Calculated properties

DFT (PBEsol) run on WS3 [Imma] finished: V/N = 18.8 A^3/atom
DFT-LDA run on Ba2RuNbO6 [P4/mmm], +3% biaxial strain in (110), no Poisson relaxation finished: density of electronic states g(E) within roughly 0.2 eV on either side of the Fermi level = 0.390 states/eV per atom, DOS spin polarization near EF = -7.91 %, largest local magnetic moment (spin contribution) = 0.599 Bohr magnetons, ΔE vs. the undeformed cell = 29.39 meV per atom, average in-plane normal stress (+ tensile, − compressive) = 11.84 GPa